DFT results

reconstructed clean m-HfO2(001) surface, subsequently with O exchanged for 2 Cl (2.8 per nm²), recoil ejection of Hf from the surface, kick along the outward normal to the Hf atom, which has 4 Hf-O and 2 Hf-Cl bonds to the surface and lies 3.39 Å below the highest atom, 1.06 nm² cell at 0 K by DFT-r2SCAN -> mean d_Hf-O to the surface prior to the kick 2.04 Å, mean d_Hf-Cl to the surface prior to the kick 2.59 Å, initial Bader charge of the Hf recoil atom 2.56 e, mean Bader charge on the bonded Cl neighbors before the kick -0.68 e, mean Bader charge on the bonded O neighbors before the kick -1.27 e